First-principles data

[DFT (PBE)] CdMnTe2 [P3m1], at 1.5 GPa: highest spin moment of any atom = 4.146 μ_B